Calculated properties

We ran HISS on interstitial O near the interface of Al2O3 on Al0.25Ga0.75N(0001) (0.5 Å into the Al0.25Ga0.75N from interface 1, the Ga face, (0001), of Al0.25Ga0.75N against Al2O3, bonded to 1 Al + 3 Ga at charge +2, bonded to 1 Al + 2 Ga at charge -2) (remark: one site in one model; a metastable level in HSE06; includes a wider rearrangement of the stack; its depth differs with its charge; the same calculation in HSE06 missed its lab check) and found that its 0/-1 CTL relative to the Al0.25Ga0.75N VBM is 3.90 eV.

We ran DFT-r2SCAN on a •N≡Si2Ga dangling bond with an added F, near the interface of Si3N4 on polar-face Al0.25Ga0.75N (1.4 Å inside a-Si3N4, from interface 1, the metal face (0001) of Al0.25Ga0.75N against Si3N4) (remark: one site in one model; one charge is only metastable; the glass itself may hold the carrier; a lower structure may be missing; a nearby site is lower; a lower state of another sort isn't counted; the carrier is trapped on other atoms nearby; the same calculation in HSE06 missed its lab check) and found that its +1/0 CTL relative to the Al0.25Ga0.75N VBM is 0.39 eV.

We ran DFT-HSE06 on a near-interface Ga dangling bond (3 × N back bonds) with NH2 added, SiO2 on polar Al0.25Ga0.75N faces (in the Al0.25Ga0.75N layer, 0.6 Å from its metal-polar (0001) boundary with SiO2 (interface 1)) (remark: one site in one model; a lower structure may be missing; the passivant also bonds to other atoms; its depth differs with its charge; this method missed its lab check) and found that its +2/0 CTL relative to the Al0.25Ga0.75N VBM is 0.65 eV.